Calculated properties

PBEsol run on AgNiCu2 in Cm finished: average nearest-neighbor distance at the 12-coordinate Ag site = 2.619 Å